Computed values

* amorphous InGaZnO4 with 6.9 OH per nm², surface Ga atom (bonded to 4 O, and to Cl of the adsorbate; 2.0 Å below the adsorbate-free surface's top heavy atom) beside intact adsorbed AlCl3, coverage 0.86 per nm²: PBEsol ΔSCF on r2SCAN+rVV10 geometries (remark: its lab check passed, but had no case like this; one small patch, and a learned potential made the glass; the surface is metastable, as it has a lower form; a bond of the surface opens) Ga 2p3/2 CLS relative to the substrate component 0.97 eV